DFT results

Calculations on Sc4GaN5 (R-3m) with PBE yield a mean electron effective mass of 0.32 electron masses.
With PBE, we obtain for HfSiC2 (P3m1) (remark: doubtful) a mean electron effective mass of 0.64 electron masses.
With PBEsol, we obtain for ordered Mo0.5W0.5O3 (Amm2, no. 38) (-1.6% (001) biaxial strain) (remark: doubtful: the result may have an error that comes from the set-up or the analysis) a mean electron effective mass of 0.46 electron masses.
Calculations on a sheet of CdF2 (+3% biaxial strain in its plane) with PW91 yield a mean electron effective mass of 0.55 electron masses.
With PBE, we obtain for PtCs2C2 (P-3m1, no. 164) (-0.75% (10-10) biaxial strain) a mean electron effective mass of 0.33 electron masses.
With mBJ, we obtain for HgCdMg2Te4 (Cm, no. 8) a mean electron effective mass of 0.20 electron masses.
Calculations on Ti2HfBa3O9 (Cmmm, no. 65) with PBEsol yield a mean electron effective mass of 0.63 electron masses.
Calculations on BaSrZr2O6 (Amm2) (-1.2% uniaxial strain along [001]) with r2SCAN (remark: doubtful) yield a mean electron effective mass of 0.51 electron masses.